Simulation summary

| Crystal | System | Functional | Remark | Result |
|---|---|---|---|---|
| SiH2I2(ads) → SiHI2(ads) + H(ads) on Si-terminated PtSi(011) (axes b < a < c) | - | rev-vdW-DF2 | the barrier may be too low, as DFT didn't follow the whole path | Si-H distance in the transition state (breaking bond) 1.76 Å; magnitude of the transition state's imaginary frequency (rigid slab) 201 cm-1; net Bader charge on the adsorbate in the transition state -0.01 e; zero-point correction to the forward barrier -0.11 eV |
| zirconium-doped wurtzite Al0.75Sc0.25N (6.25% of the cation sites) with 2.08% compensating cation vacancies | (0001) growth plane, +3% biaxial strain, disorder represented by a single quasi-random Al32Sc12Zr3N48 supercell | r2SCAN+rVV10 | - | density 3.484 g/cm³; effective polar phonon frequency (perpendicular to c) 571 cm-1; effective polar phonon frequency (along c) 299 cm-1 |
| amorphous Al2O3 with 7.2 OH/nm² | reaction [CH3O3S]* + MoO2Cl2 → Cl* + [CH3O3S]MoO2Cl at a full inhibitor layer of methanesulfonic acid (bound by MeSO3H + OH* → CH3SO3* + H2O; 3.6 per nm²), in-plane cell area 1.11 nm² | ωB97M-V//r2SCAN+rVV10 | not checked against measurements; one patch of a glass that a learned potential made; the slab has a lower form | reaction energy (from the separated reactants to the separated products) 0.95 eV |
| wurtzite AlN with Zn on 4.17% of the cation sites and Hf on 4.17% of the cation sites | stress-free, one quasi-random Al44Zn2Hf2N48 cell | r2SCAN+rVV10 | - | density 3.830 g/cm³; effective polar phonon frequency (perpendicular to c) 658 cm-1; effective polar phonon frequency (along c) 592 cm-1 |
| the gas-phase dissociation CoClBr2⁻ → CoBr2⁻ + Cl | - | ωB97M-V//ωB97X-D3(BJ) | not checked against measurements | dissociation energy at 0 K 3.63 eV |
| the reaction CHNH2* → NH2* + CH* on Ni/Si-terminated NiSi(010) (axes b < a < c) | - | optB88-vdW//rev-vdW-DF2 | the same calculation in rev-vdW-DF2 missed its lab check | activation barrier from the adsorbed reactant 0.94 eV |
| otherwise clean Si(001)-2×1, with one Ge atom just under the site | reaction Cl* + H* → HCl(g) (recombinative desorption) at neighbouring atoms of two dimers in one row (Si-Cl and Si-H), 2.36 nm² cell | r2SCAN+rVV10 | not checked against measurements | reaction energy (to the separated products) 2.82 eV |
| fifth transition state in the aqueous cleavage of the Si-O bond of SiF3-OAs(OH)2 (a cluster model of arsenic-doped oxide) by OH⁻ | 3 further explicit waters, etchant at 1 mol/L, associative path; at this point: Si-O breaks and H transfer | B3LYP-D4/C-PCM | - | Si-O distance (bond to the leaving group) 1.940 Å; magnitude of the imaginary frequency 644 cm-1 |